Calculated properties

amorphous SiO2 with 4.1 OH per nm², reaction Ru(tmm)(CO)3 → Ru(tmm)(CO)2* + CO (Ru(tmm)(CO)3 = tricarbonyl(trimethylenemethane)ruthenium) at a full inhibitor layer of (tert-butyl)(dimethylamino)dimethylsilane (bound by SiMe2(tBu)(NMe2) + H* → SiC6H15* + C2H7N; 2.1 per nm²), 1.45 nm² cell by HSE06-D3(BJ)//r2SCAN+rVV10 (remark: not checked against measurements; from a constrained structure, not a true saddle; one patch of a glass that a learned potential made; the slab has a lower form) => transition-state level, with the zero of energy at the separated reactants 1.55 eV, activation barrier from the adsorbed state 2.23 eV, ΔETS, inhibited minus uninhibited surface, each at its best site 0.61 eV
cubic AlMo3 (Pm-3n), O hopping between interstitial positions, under 1 bar of O2, as if the solution stayed dilute and no compound formed by RPBE + harmonic transition-state theory on rescaled r2SCAN geometries and vibrations (remark: not checked against measurements) => log₁₀ of the permeability Φ (atoms m⁻¹ s⁻¹) at 100 °C 7.2, log₁₀ of the permeability Φ (atoms m⁻¹ s⁻¹) at 400 °C 12.1, log₁₀ of the permeability Φ (atoms m⁻¹ s⁻¹) at 800 °C 14.4
amorphous indium gallium zinc oxide with an atomic ratio of In:Ga:Zn = 2:1:1, O atom (bonded to 1 In, 1 Ga and 1 Zn at 1.82 to 2.11 Å), defect-free, quenched sample 1 by r2SCAN with semicore states (remark: such values missed their lab check; a learned potential made the glass) => ¹⁷O quadrupole coupling constant (C_Q) 2.21 MHz
dissociation of adsorbed N2H4 into 2 adsorbed NH2 on Ru(0001) by rev-vdW-DF2 (remark: this method missed its lab check) => activation barrier relative to the adsorbed reactant 0.31 eV, transition-state energy relative to the gas-phase reactant -1.43 eV
polar orthorhombic (Pca21) Hf0.5Zr0.5O2 with Sc on 6.25% of the cation sites and compensating vacancies on 1.56% of the O sites, (111) film at 0% biaxial strain, one quasi-random Hf15Zr15Sc2O63 cell, lowest unconstrained path found for polarization reversal in 32 formula units by r2SCAN meta-GGA (remark: not checked against measurements; its saddle is one of uniform reversal) => polarisation switching barrier 45.8 meV per formula unit
Co native oxide surface model: wurtzite CoO(0001), 5.7 OH/nm², all bridging, reaction MoCl5 → MoCl4* + Cl* at a full inhibitor layer of acetic acid (bound by AcOH + OH* → C2H3O2* + H2O; 5.7 per nm²), 1.40 nm² cell, gas at 10 Pa by transition-state theory on HSE06-D3(BJ)//r2SCAN+rVV10 (remark: not checked against measurements; a higher saddle may lie on the way; from a constrained structure, not a true saddle; its electronic state is in doubt; the adsorbed precursor is ionized, so this holds only at about one per cell; the constraint may raise the top; with estimated vibrations) => decadic logarithm of the rate coefficient in s⁻¹ for reaction out of the adsorbed state at 400 °C -9.1
splitting of a free SnH2(OH) molecule into neutral SnH(OH) and H fragments by PBE0-D3(BJ)//ωB97X-D3(BJ) (remark: not checked against measurements) => D_0 1.50 eV
GaAs, interstitial B atom, in the growth that favours it most, with chemical potentials relative to the elements of -0.09 eV for B by r2SCAN with HSE06 band edges (remark: a lower state may be missing; not checked against measurements) => ΔEf(q = +3) with the Fermi energy at the VBM 3.97 eV, ΔEf(q = +2) with the Fermi energy at the VBM 3.60 eV, ΔEf(q = +1) with the Fermi energy at the VBM 3.48 eV, ΔEf(q = 0) with the Fermi energy at the VBM 4.42 eV, ΔEf(q = -1) with the Fermi energy at the VBM 5.42 eV, ΔEf(q = -2) with the Fermi energy at the VBM 7.25 eV
interstitial-type H defect near the boundary of non-crystalline HfO2 on non-crystalline SiO2, 0.8 Å into the amorphous SiO2 from interface 1, bonded to 1 O at charge +1, bonded to 1 Hf at charge -1 by TASK (remark: one site in one model; shallow levels aren't counted; includes a wider rearrangement of the stack) => stable charge state at the VBM of amorphous HfO2 1 e, thermodynamically stable charge state for EF at the a-HfO2 CBM -1 e
perovskite-phase KNbO3, (001) film at +3% biaxial strain, space group Amm2, pseudocubic axes a ≤ b by DFT-LDA (remark: the same calculation in r2SCAN+rVV10 missed its lab check; the cell is polar, so this may be a frozen ferroelectric's response; r2SCAN+rVV10 missed a lab check of how strain shifts anatase's soft mode) => ω_soft (E ∥ a) 160 1/cm, soft-mode frequency along the b axis 160 1/cm, ω_soft (E ∥ c) 212 1/cm, relative contribution of the soft mode to the lattice dielectric constant along a 0.10, b-axis soft-mode contribution normalized to the b-axis ionic dielectric constant 0.10, c-axis soft-mode contribution normalized to the c-axis ionic dielectric constant 0.90
a free-standing (111) film of 8 cation layers cut from polar orthorhombic (Pca21) HfO2, polar axis c, with 4 H2O taken up on each face and 1 × (H⁺ taken off on the positive face and H⁺ added on the negative face) per 45 Å² cell by r2SCAN+rVV10 (remark: not checked against measurements) => effective coordination number (ECoN) of cation layer 1 from the positive polar face 6.8, effective coordination number (ECoN) of cation layer 2 from the positive polar face 6.8, effective coordination number (ECoN) of cation layer 3 from the positive polar face 6.8, effective coordination number (ECoN) of cation layer 4 from the positive polar face 6.8, effective coordination number (ECoN) of cation layer 5 from the positive polar face 6.8, effective coordination number (ECoN) of cation layer 6 from the positive polar face 6.8
Si2H6* dissociation to SiH3SiH2* + H* on Cl/Mo(110) with 8.9 Cl atoms/nm², 1.12 nm² cell by harmonic transition-state theory on r2SCAN+rVV10//rev-vdW-DF2 (remark: the same calculation in rev-vdW-DF2 missed its lab check on clean surfaces' barriers; the layer rearranges into a higher form than its reference, and a lower one may exist; an adsorbed state may be short-lived; the barrier may be far too high, as the top wasn't joined to the reactant; getting through the layer probably has a higher barrier; no saddle, as the path falls straight to the products) => log10 of the reverse rate coefficient in s⁻¹ per surface site at 300 °C, for unit coverages of the reacting species 8.5